Simulation summary

Calculations on 1T-RhTe2 [P-3m1] (+2.4% biaxial strain in the (0001) plane, other dimensions held) with PBEsol yield a near-Fermi-level density of states (DOS, window half-width ≈ 0.2 eV) of 0.565 states/eV per atom, an average vF of 5.998 10⁵ m/s, an E_strained − E_unstrained of 14.24 meV atom⁻¹ and a ⟨σ∥⟩ (tension positive) of 3.688 GPa.